Compound; Case; Functional; Remark; Result
pristine TiN(100); "reaction RuCpEt(CO)2 → Ru(C5H5)(CO)2* + Et* (RuCpEt(CO)2 = dicarbonyl(cyclopentadienyl)(ethyl)ruthenium) at a full inhibitor layer of butanethiol (bound by BuSH → C4H9S* + ½ H2; 5.6 per nm²), surface cell area 1.78 nm²"; r²SCAN+rVV10; "not checked against measurements; from a constrained structure, not a true saddle; its electronic state is in doubt; the reference layer relaxed to a lower form"; activation barrier (from the adsorbed state) 5.55 eV
Cu(111) (clean surface); "reaction [C7H7N]H* + Ru(EtCp)2 → [C7H7N]Ru(EtCp)* + EtCpH (Ru(EtCp)2 = bis(ethylcyclopentadienyl)ruthenium) at a full inhibitor layer of p-toluidine (bound by toluidine → C7H8N* + ½ H2; 4.0 per nm²), less one molecule per cell,, lateral cell area 1.48 nm², under 10 Pa of gas"; transition-state theory on rev-vdW-DF2//r²SCAN+rVV10; "not checked against measurements; a lower path may exist; a spectator ligand has slipped on or left its metal; with estimated vibrations"; "log10 of the net rate per site in s⁻¹, ignoring competing reactions (150 °C) -19.9; log10 of the net rate per site in s⁻¹, ignoring competing reactions (250 °C) -16.2; log10 of the net rate per site in s⁻¹, ignoring competing reactions (350 °C) -13.6"
amorphous MoO3 with 4.1 OH per nm² (a model of molybdenum's native oxide), carrying the product of Ru(cymene)(chd) → Ru(cymene)* + chd; reaction Ru(cymene)* + H2 → Ru(H2)* + cymene, 1.46 nm² cell; optB88-vdW//r²SCAN+rVV10; "not checked against measurements; a lower path may exist; from a constrained structure, not a true saddle; one patch of a glass that a learned potential made; the precursor's own reaction is doubtful"; transition-state energy (relative to the separated reactants) 0.88 eV
Pt(111) (clean surface); "reaction Hf(NMe2)4 → C8H23HfN4* + H* (by C-H scission; Hf(NMe2)4 = tetrakis(dimethylamido)hafnium) at a full inhibitor layer of butylphosphonic acid (bound by BuPO3H2 → PC4H10O3* + ½ H2; 4.8 per nm²), lateral cell area 1.67 nm², under 10 Pa of gas"; transition-state theory on optB88-vdW//r²SCAN+rVV10; "not checked against measurements; from a constrained structure, not a true saddle; its electronic state is in doubt; other bonds change too; with estimated vibrations"; log10 of the rate constant of the reaction from the adsorbed state in s⁻¹ (250 °C) -50.5